{"formula": "scandium trialuminide", "sg": "Pm-3m", "case": "randomly distributed Sc_Al substitutional defects, 2.9 per 100 lattice sites, or 4% of the Al sites", "xc": "PBEsol", "RMS atomic displacement from lattice sites [Å]": 0.04, "largest principal strain against the perfect crystal at equal volume (in any cell, uncertain by up to 2 points) [%]": 0.1}
{"formula": "an O vacancy with added H near the interface of amorphous Al2O3 on amorphous InGa3Zn2O8", "case": "2.0 Å into the amorphous Al2O3 from interface 1", "xc": "TASK", "remark": "one site in one model; shallow levels aren't counted; the passivant doesn't stay bonded at the defect; includes a wider rearrangement of the stack", "preferred charge state for a Fermi level at the valence band top of amorphous InGa3Zn2O8 [e]": 3, "stable charge q with the Fermi energy at the amorphous InGa3Zn2O8 conduction-band edge [e]": 1}
{"formula": "a (100) superlattice of rutile TiO2 and SiO2", "case": "1 and 1 cation planes in turn, stress-free, space group Cmmm", "xc": "r²SCAN+rVV10", "remark": "not checked against measurements", "VBM O fraction": 0.99, "relative contribution of Ti orbitals to the CB edge": 0.83, "relative contribution of O orbitals to the CB edge": 0.10, "relative contribution of Si orbitals to the CB edge": 0.06}
{"formula": "F_S defect in a free-standing 1T-PtS2 monolayer", "xc": "HSE06", "stable charge state at midgap Fermi level [e]": 0.00, "highest thermodynamically stable charge state [e]": 1, "lowest accessible stable charge state q [e]": -1}
{"formula": "anatase (titanium dioxide)", "case": "Cu_{Ti}, charge +2, spin 5/2, about Cs symmetry, nucleus: Ti with 6 O at 1.83 to 2.32 Å, 3.33 Å from the atom with the most spin", "xc": "HSE06", "remark": "not checked against measurements; a lower, rearranged state exists", "nuclear quadrupole coupling constant C_Q of ⁴⁷Ti [MHz]": 41.1, "EFG asymmetry parameter η": 0.57}
{"formula": "perovskite SrTiO3 with 1 Hf for Ti in 4 formula units", "case": "(001) film clamped to the lattice of SrRuO3, space group P4, pseudocubic axes a ≤ b, single domain at 0 K and fixed strain", "xc": "r²SCAN+rVV10 with PBEsol's Born charges and ε∞", "remark": "this method missed its lab check; functionals give different space groups; for one orientation of the dopants; the cell is polar, so this may be a frozen ferroelectric's response; omits the quantum motion that keeps real SrTiO3 non-polar", "relative permittivity normal to the film between −1 and +1 MV/cm": 44.0, "induced out-of-plane polarisation at a field of 1 MV/cm, in the stiffer sense [μC/cm²]": 3.50, "energy stored per unit volume at a through-thickness field of 1 MV/cm of the stiffer polarity [J/cm³]": 1.69}
{"formula": "ruthenium monosilicide", "sg": "Pm-3m", "case": "freestanding 0.82-nm-thick (110)-oriented thin film, 4 atomic layers, 300 K, current along [001]", "xc": "PBEsol + non-self-consistent spin-orbit coupling on rescaled r²SCAN geometries", "remark": "not checked against measurements", "ballistic electrical conductance per unit width with a rigid -0.2 eV shift of the Fermi level [G₀/nm]": 8.19, "ballistic electrical conductance per unit width with a rigid -0.1 eV shift of the Fermi level [G₀/nm]": 8.47, "ballistic electrical conductance per unit width with a rigid +0.1 eV shift of the Fermi level [G₀/nm]": 8.55, "ballistic electrical conductance per unit width with a rigid +0.2 eV shift of the Fermi level [G₀/nm]": 8.31}
{"formula": "single Ti atom on a pristine 2D GaSe sheet, one monolayer thick and freestanding", "xc": "rev-vdW-DF2 on r²SCAN+rVV10 geometries", "remark": "not checked against measurements; a trap on the path costs more to leave; the highest hop lies on one face, not in the crossing; this method shows no barrier at that structure", "barrier to cross the sheet from its landing position [eV]": -0.02}
{"formula": "the gas-phase dissociative ionization e⁻ + Ta(OMe)2 → Ta(OMe) + OCH3⁺ (rearranged) + 2 e⁻", "xc": "B2GP-PLYP-D3(BJ)//ωB97X-D3(BJ)", "remark": "not checked against measurements; a ground state's spin is unsure; spin-contaminated", "thermodynamic threshold energy at 0 K [eV]": 12.84}
{"formula": "Σ9 (111)/(-1-15)[1-10] asymmetric tilt grain boundary in CsCl-type RhAl", "xc": "LAK + Landauer transport", "remark": "the same calculation in r2SCAN missed its lab check on pure metals' clean boundaries; may not be converged", "specific resistance (resistance × area) [fΩ m²]": 7.38, "electron reflection coefficient R (mean), (111) side incidence [%]": 74.8, "electron reflection coefficient R (mean), (-1-15) side incidence [%]": 76.7, "Landauer–Büttiker conductance per unit area [×10¹⁵ S/m²]": 0.1027}
{"formula": "wurtzite cadmium selenide", "sg": "P63mc", "case": "W_{Cd}", "xc": "HSE06", "ZPL (h⁺ capture at q = +1) [eV]": 1.30}
{"formula": "cluster of 6 copper atoms on an octahedrally coordinated (1T) SnS2 monolayer", "case": "lowest form found, unreacted with the surface", "xc": "rev-vdW-DF2", "remark": "the same calculation in r2SCAN+rVV10 missed its lab check; a much lower form may have been missed; a larger cell may hold a lower, longer shape; rests on an intact structure that is metastable against reacting with the surface", "fragmentation energy into adsorbed clusters of 3 and 3 atoms [eV]": 1.50}
{"formula": "gas-phase dissociative ionization e⁻ + HfPhCl3 → HfCl3 + Ph⁺ + 2 e⁻", "xc": "PBE0-D3(BJ)//ωB97X-D3(BJ)", "remark": "not checked against measurements", "thermodynamic threshold energy at 0 K [eV]": 12.00}
{"formula": "gaseous Mo(EtCp)2H2", "case": "name: bis(ethylcyclopentadienyl)dihydridomolybdenum", "xc": "binary-encounter-Bethe (BEB) theory on Hartree-Fock orbitals with an ωB97M-V threshold", "remark": "not checked against measurements; Hartree-Fock's electronic state may differ from DFT's", "total cross section for ionization by electron impact at 8 eV [Å²]": 0.617, "total cross section for ionization by electron impact at 10 eV [Å²]": 1.56, "total cross section for ionization by electron impact at 12 eV [Å²]": 3.68, "total cross section for ionization by electron impact at 15 eV [Å²]": 7.49, "total cross section for ionization by electron impact at 20 eV [Å²]": 15.6, "total cross section for ionization by electron impact at 30 eV [Å²]": 27.4}
{"formula": "one added water molecule (whole or as two hydroxyls) in amorphous In-Ga-Zn oxide (In:Ga:Zn = 3:2:1)", "case": "mean over sites beside voids, Fermi level at the conduction band minimum, against water vapour", "xc": "HSE06", "remark": "a learned potential made the glass; not checked against measurements, and a related check on crystals missed; without dispersion", "formation energy (charge 0, as two hydroxyls) [eV]": -0.83, "formation energy (charge 0, as a whole molecule) [eV]": -0.26}
{"formula": "the reaction Ni(tmeda)* → Ni(CH3N(CH3)CH2CHN(CH3)CH3)* + H* on Si-terminated NiSi2(111)", "case": "tmeda: tetramethylethylenediamine", "xc": "optB88-vdW//rev-vdW-DF2", "remark": "this method puts whole depositions too far uphill", "ΔE_rxn (species adsorbed separately) [eV]": 0.05}
{"formula": "H at the asymmetric 60° grain boundary (-9 3 4)/(-5 -1 20) in C11b MoSi2", "case": "lowest arrangement found, 3.32 solute atoms per nm²", "xc": "r²SCAN", "remark": "not checked against measurements; the solute changed the boundary's structure", "mean segregation energy E_seg per solute atom referenced to the lowest-energy site in bulk MoSi2 (negative = favorable) [eV]": -1.24}
{"formula": "CH2N(ads) → CH2(ads) + N(ads) on the Mo(110) surface", "xc": "harmonic transition-state theory on RPBE//rev-vdW-DF2", "log10 k_fwd (s⁻¹) at 200 °C": 2.9, "log10 k_fwd (s⁻¹) at 300 °C": 4.7, "log10 k_fwd (s⁻¹) at 400 °C": 6.0, "log10(k_rev/s⁻¹) at 300 °C, per site at unit coverages": -1.7}
{"formula": "TiF4* + AlCl2* ⟶ AlCl2F* + TiF3* step at the Al-terminated γ-TiAl (110) slab", "xc": "harmonic transition-state theory on RPBE//rev-vdW-DF2", "remark": "may include the slab's own magnetism", "log10(k_rev/s⁻¹) at 300 °C, per site at unit coverages": 11.2}
{"formula": "amorphous InGaO_x (In/Ga = 3/1)", "case": "O atom (bonded to 3 In and 1 Ga at 1.87 to 2.30 Å), defect-free, quenched sample 3", "xc": "LAK on r²SCAN geometries", "remark": "such values missed their lab check; a learned potential made the glass", "electric quadrupole coupling constant C_Q of the O-17 nucleus [MHz]": -2.30}
{"formula": "baddeleyite (zirconia)", "case": "Zr_{i}, charge +3, spin 1/2, about C1 symmetry, nucleus: Zr with 7 O at 2.01 to 2.26 Å, 2.96 Å from the atom with the most spin", "xc": "PBEsol on HSE06 geometries", "remark": "not checked against measurements", "⁹¹Zr quadrupole coupling constant C_Q [MHz]": -32.4}
{"formula": "the reaction Ti(N(CH3)2)(NH2)(Cp)* → Ti(N(CH3)2)(Cp)* + NH2* on N/Ti-terminated TiN(100)", "xc": "rev-vdW-DF2", "remark": "this method missed its lab check", "transition-state energy relative to the adsorbed reactant [eV]": 1.39}
{"formula": "rutile tin dioxide", "case": "V_{O}-Zn_{Sn} associate, charge 0", "xc": "r²SCAN", "remark": "such values missed their lab check", "initial-state O 1s core-level shift ΔE_B with respect to the perfect crystal for the atom at 2.0 Å from the defect centre [eV]": -0.07, "initial-state contribution to the O 1s XPS binding-energy shift from the pristine crystal, averaged over 2 atoms 2.2 Å from the defect centre [eV]": -0.60, "initial-state O 1s core-level shift ΔE_B with respect to the perfect crystal for the atom at 2.5 Å from the defect centre [eV]": -0.85, "initial-state ΔE_B(O 1s), defective minus perfect crystal, for a single atom 3.1 Å from the defect centre (lower signed value of 2 site types there) [eV]": -0.82, "initial-state ΔE_B(O 1s) w.r.t. perfect crystal (avg. of 2 atoms at r = 3.1 Å from defect center, higher-valued of 2 site types at this r) [eV]": 0.34, "initial-state contribution to the O 1s XPS binding-energy shift from the pristine crystal, averaged over 2 atoms 3.2 Å from the defect centre [eV]": 0.26}
{"formula": "free pair of neutral rhodium and rhenium atoms", "case": "lowest electronic state found, head-on collision, by centre-of-mass energy", "xc": "scalar-relativistic CCSD(T)", "remark": "not checked against measurements; lacks spin-orbit coupling, which matters here; less sure, as one determinant describes the pair poorly", "minimum internuclear distance at a collision energy of 1 eV [Å]": 1.801}
{"formula": "densified amorphous SiO2", "case": "one Ne atom, at one cell's lowest site, centred 2.63 Å from the nearest atom of the undisturbed glass, closest contact Ne to O 2.71 Å, at rest", "xc": "r²SCAN+rVV10", "remark": "the glass is a bond-switching model", "Bader atomic charge Q(Ne) [e]": -0.03, "largest shift in position of a host atom [Å]": 0.09, "ΔE_strain of the amorphous host [eV]": 0.01}
{"formula": "bare Cu(111) surface", "case": "Hf atom (in Cl3Hf; bonded to 3 Cl, and to Cu of the surface) of the adsorbed product of the step HfCl4 → HfCl3* + Cl*, coverage 1.14 per nm²", "xc": "r²SCAN ΔSCF on r²SCAN+rVV10 geometries", "remark": "its lab check passed, but had no case like this; its calibration, in a metal, may not carry over; the product may have lower forms; less sure for a transition metal in a compound", "binding energy of the Hf 4f7/2 photoemission line (zero at the Fermi level, calibrated using one measured line) [eV]": 16.09}
{"formula": "hafnium disilicide", "sg": "Cmcm", "case": "O_{i}", "xc": "PBEsol + defect scattering theory", "remark": "not checked against measurements", "average residual resistivity per at.% over crystal directions, dilute limit [μΩ cm per at.%]": 30.6}
{"formula": "hydroxyl-terminated monoclinic-phase HfO2(-111) carrying 2.3 singly coordinated and 2.3 bridging OH groups per nm², after 4.6 OH groups per nm² were each replaced by one Cl", "case": "removal of one surface atom as HfCl4(g), 1.31 nm² cell", "xc": "rev-vdW-DF2//r²SCAN+rVV10", "remark": "not checked against measurements; an upper bound", "lowest removal energy found among the sites, with any ligands supplied by the surface [eV]": 6.91}
{"formula": "pristine Ru(0001)", "case": "HfCl4 adsorbed on a full inhibitor layer of pivalic acid (bound by tBuCOOH → C5H9O2* + ½ H2; 3.8 per nm²), less one molecule per cell,, 1.57 nm² cell", "xc": "optB88-vdW//r²SCAN+rVV10", "remark": "not checked against measurements; it binds more strongly between the inhibitors", "energy of molecular adsorption, with negative values meaning bound [eV]": -0.68}
{"formula": "layered hexagonal (held flat) AlN with Be on 4.17% of the cation sites and O on 4.17% of the anion sites", "case": "stress-free, one quasi-random Al46Be2N46O2 cell", "xc": "r²SCAN+rVV10", "average Bader charge of Al [e]": 2.53, "average Bader charge of Be [e]": 1.75, "average Bader charge of N [e]": -2.53, "average Bader charge of O [e]": -1.79}
{"formula": "gaseous W(O)H2", "case": "name: dihydridooxotungsten", "xc": "ωB97M-V//ωB97X-D3(BJ)", "remark": "a ground state's spin is unsure", "ΔE_relax (anion, neutral geometry → anion geometry) [eV]": -0.03}
{"formula": "AlCTi2", "sg": "P63/mmc", "case": "H_{i}, another low site, H next to 3 Al and 2 Ti, 1.76 Å from the nearest ideal Al site", "xc": "r²SCAN", "remark": "rough, from a coarse k-mesh", "Ω_rel [Å³]": -1.5}